Computed values

TASK run on BaTeI (Immm) (remark: doubtful) finished: effective mass of electrons = 0.46 m0